At the r2SCAN level, V substituting for Ti (next to 8 Al and 4 Ti) in Ti3InAl2 (P4/mmm) (1 in 12) shows a substitution energy of 0.5 eV. According to PBEsol, chlorine at the bromine position (ClBr) in PtRb2Br2I4 (I4/mmm) (1-in-8 replacement) has a substitution energy of -0.2 eV. At the r2SCAN+rVV10 level, Be substituting for Sn in Cu2ZnSnS4 (I-42m) (1 in 4) shows a substitution energy of -0.5 eV. According to r2SCAN, sodium at the magnesium position (NaMg) (site 2 of 2) in ZnMg3O4 (C2/c) (1-in-12 replacement) has a substitution energy of 4.3 eV. According to rev-vdW-DF2, Te substituting for As in Rb4PtAs2 (R-3m) (1 in 8) (remark: doubtful: it includes the strain energy of another functional's geometry) has a substitution energy of -1.2 eV. According to HSE06, aluminum at the mercury position (AlHg) in mercury(II) tungstate (C2/c) (1-in-4 replacement) (remark: doubtful: it includes the strain energy of another functional's geometry) has a substitution energy of -3.5 eV. At the PBEsol level, Mo substituting for Ru in Ru2IrCuAl2 (P4/mmm) (1 in 8) (remark: doubtful) shows a substitution energy of 0.3 eV. At the PBEsol level, lithium at the copper position (LiCu) (site 1 of 3) in Cu5Pt3 (Cmmm) (1-in-20 replacement) shows a substitution energy of -0.4 eV. At the PBEsol level, Se substituting for As in In6P5As (Pm) (1 in 4) (remark: doubtful) shows a substitution energy of -0.2 eV. According to r2SCAN, aluminum at the scandium position (AlSc) (site 1 of 2) in SnSc6Se5 (C2/m) (1-in-24 replacement) has a substitution energy of 2.7 eV. According to PBEsol, lead at the titanium position (PbTi) in Ti2NAs (P63/mmc) (1-in-16 replacement) has a substitution energy of 6.9 eV. At the r2SCAN level, iodine at the selenium position (ISe) in Sc4As3Se (Cmmm) (1-in-4 replacement) shows a substitution energy of 2.3 eV.